DFT results

According to r2SCAN meta-GGA, Ca₅Ag₂Cd in No. 140 has a formation enthalpy of -0.29 eV per atom.